{"compound": "4H-silicon carbide", "system": "sulfur-vacancy pair (SC–VC), 4H polytype, charge +1, spin 1/2, on the hexagonal site of C and the quasi-cubic site of C, about Cs symmetry, nucleus: S with 4 Si at 2.15 to 2.44 Å, part of the defect, 3.48 Å from the atom with the most spin", "method": "DD-PBE0 on HSE06 geometries", "remark": "the isotropic part lacks core polarization", "³³S hfcc a_iso [MHz]": -6.36, "anisotropic ³³S hyperfine parameter b (A∥ = a + 2b) [MHz]": -0.28}
{"compound": "monoclinic HfO2", "space_group": "P21/c", "system": "S on O's site next to Si on Hf's site, charge +1, spin 1/2, on the O site with 4 Hf at a mean 2.20 Å, about C1 symmetry, nucleus: S with 1 Si at 2.18 Å, 1 O at 2.35 Å and 3 Hf at 2.57 to 2.76 Å, part of the defect and with the most spin", "method": "hybrid DFT (HSE06)", "remark": "this charge is never the stable one; the isotropic part lacks core polarization", "³³S hfcc a_iso [MHz]": 33.7, "anisotropic ³³S hyperfine parameter b (A∥ = a + 2b) [MHz]": 52.0}
{"compound": "germanium-I", "system": "bismuth-sulfur pair (BiGe–SGe), at the measured lattice, charge 0, spin 1/2, about Cs symmetry, nucleus: S with 3 Ge at 2.31 to 2.67 Å, part of the defect, 2.67 Å from the atom with the most spin", "method": "DD-PBE0 on HSE06 geometries", "remark": "this charge is never the stable one; sensitive to the k-mesh; the isotropic part lacks core polarization", "³³S hfcc a_iso [MHz]": 74.1, "anisotropic ³³S hyperfine parameter b (A∥ = a + 2b) [MHz]": 9.75}
{"compound": "w-aluminum nitride", "system": "sulfur-vacancy pair (SN–VN), charge -1, spin 1/2, about C1 symmetry, nucleus: S with 4 Al at 2.21 to 2.33 Å, part of the defect, 3.46 Å from the atom with the most spin", "method": "r2SCAN on HSE06 geometries", "remark": "the isotropic part lacks core polarization", "³³S hfcc a_iso [MHz]": 5.82, "anisotropic ³³S hyperfine parameter b (A∥ = a + 2b) [MHz]": 0.40}
{"compound": "cubic diamond (carbon)", "system": "germanium-sulfur pair (GeC–SC), charge -1, spin 1/2, about Cs symmetry, nucleus: S with 3 C at 1.71 to 1.97 Å and 1 Ge at 1.98 Å, part of the defect, 1.97 Å from the atom with the most spin", "method": "r2SCAN on HSE06 geometries", "remark": "the isotropic part lacks core polarization", "³³S hfcc a_iso [MHz]": 120, "anisotropic ³³S hyperfine parameter b (A∥ = a + 2b) [MHz]": 24.8}